DFT results

substitutional Ti on Al sites at the Al₃Sc(111)/TaN(0001) interface (WC-type TaN, N-terminated), minimum-energy site, areal solute density 1/0.87 nm⁻², commensurate 1:4 surface cells, θ = 0°, ε(TaN) = -1.6%, -1.6% by DFT (r2SCAN) (remark: an idealized interface, with no sites tried inside the TaN; a lower, rearranged form isn't counted) => closest Ti-N separation at the solute atom 2.02 Å, Hirshfeld magnetic moment of the Ti solute 0.00 Bohr magnetons, Voronoi volume of the Ti solute 12.9 Å^3